FrAsSe3 [P21]; HSE06; computed lowest direct band-gap energy E_dir: 2.229 eV
Ir2Co [C2/m]; HSE06; density of states within about 0.2 eV of the Fermi energy: 0.598 states/eV per atom; spin polarization around the Fermi energy: -0.91 %; largest atomic spin magnetic moment: 2.356 μB
Ga5Al2As2Sb5 [P1], neutral As-on-Sb antisite (site 2 of 5), 28-atom cell, from the pure elements; PBEsol; defect formation enthalpy ΔHf: -0.35 eV
ZnAt2 [I-42d], neutral interstitial oxygen, 30-atom cell, Zn-rich growth conditions; TM (remark: doubtful: it includes the strain energy of another functional's geometry); defect formation enthalpy ΔHf: -0.24 eV
In4S3Se3 [Pm], freestanding sheet, layer number N = 1; PBEsol+D3 (remark: doubtful); electron affinity χ: 4.50 eV
CaSnO3 [Cmcm], (110) surface, 9.0 Å film; HSE06; average distance from each atom to its closest neighbor: 2.053 Å; distance between the top and bottom atomic planes of the slab: 7.856 Å; shortest nearest-neighbor distance: 1.942 Å
KScTl2I6 [R3], Br substituting for I (site 1 of 2), 1 in 18; PBEsol; substitutional energy: -0.49 eV
Sc6NiGa5 [Cmmm]; BEEF-vdW (remark: doubtful: it includes the strain energy of another functional's geometry); ΔHf: -0.56 eV/atom